Computed values

Task: estimate the r2SCAN result for a neutral Ga vacancy (site 2 of 3) in Co6Ga5Al (Cmmm) (36-atom supercell).
Answer: density of states within about 0.4 eV of the Fermi energy 0.399 states/eV per atom

Q: What does LDA give for a neutral Ag interstitial in PdAg8 (I4/mmm) (27-atom cell) (remark: doubtful)?
A: The density of states within about 0.4 eV of the Fermi energy is 0.232 states/eV per atom.

Q: What does r2SCAN give for BaTeSe2 (P4mm) (remark: doubtful: the k-mesh, or the interpolation on it, may be too coarse)?
A: The density of states within about 0.4 eV of the Fermi energy is 0.111 states/eV per atom.

Task: estimate the r2SCAN result for a substitutional Au impurity at the Rh site in ScHfRhCo (F-43m) (site fraction 1/8).
Answer: density of states within about 0.4 eV of the Fermi energy 0.467 states/eV per atom, spin polarisation near the Fermi level 29.55 %, total spin magnetic moment of the cell 9.887 Bohr magnetons and largest single-site spin moment (m_max) 1.533 Bohr magnetons

Task: estimate the r2SCAN result for a neutral Li vacancy (site 2 of 3) in Li5IrO4 (C2/m) (30-atom supercell).
Answer: density of states within about 0.4 eV of the Fermi energy 0.159 states/eV per atom, spin polarisation near the Fermi level -94.75 %, total spin magnetic moment of the cell 7 Bohr magnetons and largest single-site spin moment (m_max) 1.538 Bohr magnetons

Q: What does r2SCAN give for Ti4Nb3WCu4 (I4mm)?
A: The density of states within about 0.4 eV of the Fermi energy is 0.792 states/eV per atom and the formation energy referenced to the P4/nmm phases of TiWCu and TiNbCu is 2.283 meV/atom.

Q: What does rVV10 give for a substitutional Al impurity at the Si site in Ni7Si (Fm-3m) (site fraction 1/4)?
A: The density of states within about 0.4 eV of the Fermi energy is 1.290 states/eV per atom, the total spin magnetic moment of the cell is 10.8 Bohr magnetons and the largest single-site spin moment (m_max) is 0.573 Bohr magnetons.

Q: What does WC give for ScCu5 (F-43m)?
A: The density of states within about 0.4 eV of the Fermi energy is 0.537 states/eV per atom.

Task: estimate the HSE06 result for Au7In6Sb2 (P-3m1).
Answer: density of states within about 0.4 eV of the Fermi energy 0.342 states/eV per atom

Task: estimate the vdW-DF-C09 result for TiAl2 (C2/m).
Answer: density of states within about 0.4 eV of the Fermi energy 0.480 states/eV per atom

Task: estimate the PBEsol result for Pb substituting for Sn in Pd9NiSn2 (P4/mmm) (1 in 4).
Answer: density of states within about 0.4 eV of the Fermi energy 1.031 states/eV per atom and spin polarisation near the Fermi level -18.02 %

Task: estimate the rev-vdW-DF2 result for a neutral As antisite on the Ga site (site 1 of 4) in Ga2AlN2As (Pm) (24-atom supercell).
Answer: density of states within about 0.4 eV of the Fermi energy 0.080 states/eV per atom

Q: What does PBEsol give for Sr2Au3Ag (Fmmm)?
A: The density of states within about 0.4 eV of the Fermi energy is 0.351 states/eV per atom.

Q: What does rSCAN give for a neutral N interstitial in AlB2-type VB2 (P6/mmm) (24-atom cell)?
A: The density of states within about 0.4 eV of the Fermi energy is 0.378 states/eV per atom.

Task: estimate the SOGGA result for MgYNiCu (F-43m).
Answer: density of states within about 0.4 eV of the Fermi energy 0.662 states/eV per atom

Task: estimate the TM result for PrNi4Cd (F-43m).
Answer: density of states within about 0.4 eV of the Fermi energy 1.227 states/eV per atom, spin polarisation near the Fermi level 59.49 % and largest single-site spin moment (m_max) 1.787 Bohr magnetons